DFT results

With r²SCAN, we obtain for Ti6AgIn5 [Cmmm] a mean Bader effective charge QB of Ti of 0.94 e, a mean Bader effective charge QB of Ag of -1.19 e and a mean Bader effective charge QB of In of -0.89 e.
Calculations on rhombohedral CaIr(BO₃)₂ [R3̄] with r²SCAN yield a mean Bader effective charge QB of Ca of 1.66 e, a mean Bader effective charge QB of Ir of 1.90 e, a mean Bader effective charge QB of B of 2.41 e and a mean Bader effective charge QB of O of -1.40 e.
With r²SCAN, we obtain for cubic In [P4₁32] a mean Bader effective charge QB of In of 0.00 e.
With r²SCAN, we obtain for zinc-blende GaN a mean Bader effective charge QB of Ga of 1.64 e and a mean Bader effective charge QB of N of -1.64 e.